Q: What does r²SCAN give for the Ni$_{2}$Ta$_{8}$O$_{15}$(101) surface in C2/c (remark: may be polar)?
A: The surface energy is 1.0 J/m².

Task: estimate the r²SCAN result for the (331) surface of Co2ZnGe in Fm-3m.
Answer: surface energy 1.6 J/m²